Calculated properties

## YLuW2N6 [C2/c]
SevenNet-l3i5 (machine-learned potential) results
arithmetic mean of the Voigt and Reuss shear moduli: 37.20 GPa
Young's modulus E in the Hill approximation: 99.35 GPa
highest phonon frequency at q = 0 for the cell used in the calculation: 950.3 1/cm
alloy formation enthalpy from the C2/c parent compounds YWN<sub>3</sub> and LuWN<sub>3</sub>: 7.142 meV per atom
VRH Poisson's ratio: 0.336
polycrystalline longitudinal sound velocity: 4.457 km s⁻¹

## intermetallic LaScGa<sub>6</sub> [P4/mmm, No. 123], Sn<sub>Ga</sub> (next to 8 Ga and 4 La), 1 in 24
HSE12s results
D(E) averaged from about 0.4 eV below to about 0.4 eV above E<sub>F</sub>: 0.360 states/eV per atom

## Ti<sub>3</sub>AlC<sub>2</sub> (titanium aluminum carbide) [P6<sub>3</sub>/mmc, No. 194], Fe<sub>Al</sub>, 1 in 8
DFT-PBEsol results
substitutional energy: 2.09 eV

## Mg2CdZnO4 [P4/mmm], neutral Zn vacancy, 32-atom cell, from the pure elements
r²SCAN+rVV10 results
remark: doubtful: it includes the strain energy of another functional's geometry
formation enthalpy: 3.95 eV

## Ge<sub>2</sub>Si<sub>2</sub>C [Cm, No. 8], V<sub>Ge</sub><sup>0</sup> (next to 1 C), 50-atom cell, from the pure elements
DFT-HSE06 results
remark: doubtful: it includes the strain energy of another functional's geometry
formation enthalpy: 2.73 eV

## Ti5NbC2As2 [Amm2]
DFT-PBEsol results
computed band-gap energy: 0.00 eV

## intermetallic Pt<sub>2</sub>NiZn [I4/mmm, No. 139]
AM05 results
magnetic moment: 0.24 μ_B/atom

## MgCd<sub>2</sub>ZnTe<sub>4</sub> (magnesium cadmium zinc telluride) [C2, No. 5], Bi<sub>Te</sub> (site 1 of 5), 1 in 16
SevenNet-0+D3(BJ) (machine-learned potential) results
substitutional energy: 1.24 eV